Simulation summary

## reaction CrCl(g) → Cr(g) + Cl(g)
B2GP-PLYP-D3(BJ)//ωB97X-D3(BJ) results
remark: not checked against measurements
bond dissociation energy at 0 K: 3.84 eV